compound & space group & method & result \\
\hline
thorium oxide sulfide & P4/nmm, No. 129 & r²SCAN, averaged at 300 K & mean hole mass 0.86 mₑ \\
PdSc$_{2}$RuTe$_{2}$ & P$\bar{4}$m2, No. 115 & r²SCAN, averaged at 300 K & mean hole mass 0.35 mₑ \\
Cs$_{2}$MnGeCl$_{6}$ & Amm2, No. 38 & r²SCAN+rVV10, averaged at 300 K & mean hole mass 0.33 mₑ \\
LiScS2 & R-3m & a calculation of effective masses (r²SCAN on HSE06's structure, without spin-orbit coupling) & mean hole mass 0.77 mₑ; density-of-states mass of the electrons 1.61 mₑ; electron mass in the lightest direction 0.55 mₑ; electron mass in the heaviest direction 0.79 mₑ; electrons' distance to the next band at their edge 2.09 eV; density-of-states mass of the holes 2.03 mₑ \\